{"compound": "As(0001)/1L-MoSe2 junction", "method": "r2SCAN+rVV10", "ideal work of separation (unrelaxed) [J/m^2]": 0.261, "equilibrium interlayer distance deq [Å]": 3.58, "work function Φ of the contact [eV]": 4.38, "vacuum-level shift ΔE_vac upon sheet adsorption [eV]": -0.0124}
{"compound": "monolayer GeS on Ti(11-20)", "method": "r2SCAN+rVV10", "remark": "the sheet didn't stay whole", "ideal work of separation (unrelaxed) [J/m^2]": 8.69, "equilibrium interlayer distance deq [Å]": -0.00745, "work function Φ of the contact [eV]": 3.35, "vacuum-level shift ΔE_vac upon sheet adsorption [eV]": 1.32}